[DFT (PBEsol)] BaSr2GaO4F (I4/mcm), Cd substituting for Ga, 1 in 4: total spin moment m_s of the cell = 1 Bohr magnetons, maximum site-projected spin moment = 0.179 Bohr magnetons